Computed values

Calculations on an unsupported (-111) nanosheet comprising 6 cationic layers of m-HfO2 (P21/c) (bare, doped with 2 Y for Hf and 1 O vacancy per 44 Å² cell, dopants in the second cation layer) with r2SCAN+rVV10 (remark: not checked against measurements; includes a move of the O vacancy to the surface) yield a mean effective coordination number of Y of 6.6, a mean bond length of Y of 2.264 Å, a mean Bader charge of Y of 2.23 e, a shortest distance from Y to Y of 3.36 Å, a shortest distance from Y to O vacancy of 4.67 Å and a mean change in the bond vectors far from the dopants of 0.06 Å.